Computed values

PBEsol gives a (010) slab of orthorhombic Sr2Pb intermetallic [Pnma] (10.9 Å thick film) an average nearest-neighbor distance of 3.326 Å, a separation of the film's two opposite outermost atomic planes of 8.973 Å and a shortest interatomic distance of 3.268 Å.

r2SCAN predicts that a (001) slab of monoclinic Ca2W2N5 (calcium tungsten nitride) [C2/m] (11.4 Å thick film) has an average nearest-neighbor distance of 1.978 Å, a separation of the film's two opposite outermost atomic planes of 10.27 Å and a shortest interatomic distance of 1.762 Å.

PBEsol predicts that Mn2Au10AlIn [I4/mmm] (remark: doubtful) has an average nearest-neighbor distance of 2.738 Å and a cell parameter a of 5.718 Å.

PBEsol gives the (11-20) surface of Cd3ZnS3Te [R3m] (4.1 Å film) an average nearest-neighbor distance of 2.331 Å, a separation of the film's two opposite outermost atomic planes of 4.378 Å and a shortest interatomic distance of 2.221 Å.

r2SCAN predicts that the B2 ScZn (110) surface (11.7 Å thick film) has an average nearest-neighbor distance of 2.852 Å, a separation of the film's two opposite outermost atomic planes of 9.414 Å and a shortest interatomic distance of 2.833 Å.

HSE06 predicts that a (100) slab of orthorhombic KNa2P (potassium sodium phosphide) [Pmmn] (4.9 Å thick film) has an average nearest-neighbor distance of 2.855 Å, a separation of the film's two opposite outermost atomic planes of 2.732 Å and a shortest interatomic distance of 2.762 Å.

r2SCAN gives a (110) slab of cubic HfPtCuIn intermetallic [F-43m] (9.1 Å thick film) an average nearest-neighbor distance of 2.715 Å, a separation of the film's two opposite outermost atomic planes of 7.200 Å and a shortest interatomic distance of 2.671 Å.

r2SCAN gives a (001) slab of monoclinic Ba5As2 (barium arsenide) [C2/c] (4.3 Å thick film) an average nearest-neighbor distance of 3.133 Å, a separation of the film's two opposite outermost atomic planes of 3.828 Å and a shortest interatomic distance of 3.099 Å.